Calculated properties

Yb2Ni7 [R-3m]; r2SCAN; Yb 5d partial density of states at the Fermi level per eV per Yb atom 0.26; Yb 4f partial density of states at the Fermi level per eV per Yb atom 3.80; Ni 3d partial density of states at the Fermi level per eV per Ni atom 0.86
La2Ni4BiSb3 [P-4m2]; r2SCAN; Sb 5p partial density of states at the Fermi level per eV per Sb atom 0.28
NbCuAl [I4mm]; r2SCAN; Nb 4d partial density of states at the Fermi level per eV per Nb atom 0.86; Cu 3d partial density of states at the Fermi level per eV per Cu atom 0.092; Al 3p partial density of states at the Fermi level per eV per Al atom 0.17
NbCoAu [Cmcm]; r2SCAN; Nb 4d partial density of states at the Fermi level per eV per Nb atom 0.80; Co 3d partial density of states at the Fermi level per eV per Co atom 0.44; Au 5d partial density of states at the Fermi level per eV per Au atom 0.073